Computed values

According to r²SCAN, NbZn₂Ga intermetallic (P4/mmm, #123) has an absorption of a small sphere in water (400 to 700 nm) of 11 μm²/μm³ and an absorption of a small sphere in water (700 to 1350 nm) of 8.2 μm²/μm³.
According to r²SCAN, LuNi₂B₂C (I4/mmm, #139) has an absorption of a small sphere in water (400 to 700 nm) of 17 μm²/μm³ and an absorption of a small sphere in water (700 to 1350 nm) of 5.9 μm²/μm³.